Calculated properties

Zn₇Ni₂Ca₃ (space group R-3m) by r²SCAN -> unscreened plasma energy of free electrons 3.99 eV, least unscreened plasma energy over polarisations 3.76 eV, lowest plasmon 11.86 eV, plasmonic quality −ε1/ε2 at 633 nm 0.64, sunlight absorbed by an opaque piece 30 %, daylight through a 10 nm film 28 %
ZrAg₃RbS₄ (space group P-43m) by r²SCAN+rVV10 -> mean Bader charge (Rb) 0.84 e, mean Bader charge (Ag) 0.36 e, mean Bader charge (Zr) 1.99 e, mean Bader charge (S) -0.97 e
Cu₂Mg₂Ba₃Sb₄ (space group P-3m1) by r²SCAN+rVV10 -> energy above hull 8 meV/atom, cohesive energy 3.59 eV/atom, density 5.38 g/cm³, formation energy with spin-orbit coupling -0.885 eV/atom
Ni₄Y₃Gd (space group Pm) by r²SCAN -> resistivity times mean free path along worst axis 24.8 ×10⁻¹⁶ Ω m², spin polarisation of current 1 %